Calculated properties

compound	case	method	remark	Mo 3d5/2 XPS peak position on a Fermi-referenced binding-energy scale calibrated with one measured line [eV]	Mo 3d5/2 binding energy shift relative to the substrate peak [eV]	Mo 3d5/2 BE shift from the substrate line (initial-state part only) [eV]	final-state term of ΔEB(Mo 3d5/2) relative to the substrate peak [eV]
bare Mo(110)	surface Mo atom (bonded to 10 Mo, and to F of the adsorbate; level with the adsorbate-free surface's top heavy atom; one of 7 alike) beside reacted SF6 (split into S (on Mo) and 6 × F (on Mo)), coverage 0.89 per nm²	r2SCAN ΔSCF on r2SCAN+rVV10 geometries	its lab check passed, but had no case like this; other products may be lower	227.86	-0.04	0.00	-0.04